First-principles data

crystal & space group & method & remark & total magnetic moment per atom [μB/atom] \\
\hline
TlDySe$_{2}$ & R-3m & r2SCANh & 4f moments left out & 0.00 \\
cubic BAs & F-43m & r2SCAN+rVV10 & - & 0.00 \\
dimagnesium silicate (Mg$_{2}$SiO$_{4}$) & R-3 & HSE & - & 0.00 \\
ordered Ga$_{0.875}$Al$_{0.125}$Bi & F$\bar{4}$3m, No. 216 & r2SCAN+rVV10 & - & 0.00 \\
Mg11Mn2O13 & Immm & r2SCAN+U & - & 0.00 \\
3R-copper scandium oxide & - & HSE & - & 0.00 \\
Ba3Si2B6O16 & P-1 & r2SCAN+rVV10 & - & 0.00 \\
Hf7ZrO16 & P1 & r2SCAN+rVV10 & - & 0.00 \\